First-principles data

Compound	Symmetry	Case	Method	MLIP adsorption energy of COOH at the MLIP-relaxed geometry, without DFT relaxation [eV]	MLIP adsorption energy of HCOO at the MLIP-relaxed geometry, without DFT relaxation [eV]	ΔE_ads(COOH) − ΔE_ads(HCOO) predicted by a machine-learning force field (MLFF) on a structure relaxed by the MLFF rather than DFT [eV]
BeFe4GeB2(001) slab	I4/mcm	slab: large	learned potential, on a structure that it relaxed and DFT didn't	-0.99	-1.26	0.26
Re5GeB2	I4/mcm	(001) surface, slab: large	learned potential, on a structure that it relaxed and DFT didn't	-1.37	-1.77	0.40
Co5GeB2	I4/mcm	(112) surface, slab: large	learned potential, on a structure that it relaxed and DFT didn't	-1.37	-2.18	0.81
NiCoGeAs(101) slab	Pmn2_1	-	learned potential, on a structure that it relaxed and DFT didn't	-0.46	-1.21	0.75
Fe8Mn3Si5(110) slab	Pm-3m	slab: large	learned potential, on a structure that it relaxed and DFT didn't	-1.43	-1.71	0.28
Zn4Ni5Si2(100) slab	Immm	slab: large	learned potential, on a structure that it relaxed and DFT didn't	-0.94	-1.58	0.64
MnSi2(0001) slab	P6_222	slab: large	learned potential, on a structure that it relaxed and DFT didn't	-0.76	-1.65	0.89
FeSi(211) slab	Pm-3m	slab: large	learned potential, on a structure that it relaxed and DFT didn't	-0.94	-1.62	0.69